DFT results

At the PBEsol level, TaNbO5 (space group P2/m) (+2.25% shear strain between [001] and [010]) (remark: doubtful: the cells may differ in a second way, such as a distortion that only some of them made, so their differences needn't come from the stated change) shows a computed E_gap of 1.9 eV.